Calculated properties

According to PBEsol on HSE06 geometries, a complex of a S substitutional on O and a Sc substitutional on Hf (S(O)–Sc(Hf)) in m-hafnium oxide (charge 0, spin 1/2, on the O site with 3 Hf at a mean 2.08 Å, about C1 symmetry, nucleus: S with 2 O at 2.35 to 2.62 Å, 1 Sc at 2.41 Å and 3 Hf at 2.44 to 2.85 Å, part of the defect and with the most spin) (remark: this charge is never the stable one) has a ³³S quadrupolar coupling constant CQ of -29.8 MHz and a spin-up minus spin-down electron count in the atom's Voronoi cell of 0.488 electrons.